optB88-vdW on rev-vdW-DF2 geometries predicts that an ordered monolayer of the carboxylic acid C8H8O2 (R-COOH → RCOO* + ½ H2, R = benzyl) on clean Ag(111) single-crystal surface (molecular coverage 3.47 nm⁻², 1 per periodic cell) (remark: not checked against measurements; noisy by about 0.05 eV) has a work function of the uncoated surface of 4.82 eV.